Calculated properties

When the thermal ALD process Co(iPr-amd)2 → Si3H8 for CoSi on CoSi(100) with mixed Co/Si termination (doses: 10 Pa for 2 s then 100 Pa for 10 s, with 5 s purges, iPr-amd: N,N'-diisopropylacetamidinate) is calculated with a mean-field microkinetic model on optB88-vdW//rev-vdW-DF2 (worse than guessing on published processes) (remark: this model missed its lab check; growth from the precursor alone may be false; the precursor already loosens a ligand as it lands; the model has no sink for the precursor's carbon, so any that stays limits growth; no growth of CoSi, with solid Si3N4 favoured; that may be false, as this functional puts deposition too far uphill), the net growth per cycle of cobalt at a deposition temperature of 100 °C is 0.00 atoms/nm², the net growth per cycle of silicon at a deposition temperature of 100 °C is 0.00 atoms/nm², the net growth per cycle of cobalt at a deposition temperature of 200 °C is 0.00 atoms/nm² and the net growth per cycle of silicon at a deposition temperature of 200 °C is 0.0082 atoms/nm².

When thermal atomic layer deposition of Co on Co(0001) using bis(cyclopentadienyl)cobalt followed by HCOOH (doses: 10 Pa for 2 s then 100 Pa for 10 s, with 5 s purges) is calculated with a mean-field microkinetic model on optB88-vdW//rev-vdW-DF2 (worse than guessing on published processes) (remark: this model missed its lab check; the model has no sink for the precursor's carbon, so any that stays limits growth; saturation is unsure, as dense layers rebuild the surface; no growth of Co, with solid C favoured; that may be false, as this functional puts deposition too far uphill), the net growth per cycle of cobalt at a deposition temperature of 100 °C is 0.00 atoms/nm², the net growth per cycle of cobalt at a deposition temperature of 200 °C is 0.00 atoms/nm² and the net growth per cycle of cobalt at a deposition temperature of 300 °C is 0.040 atoms/nm².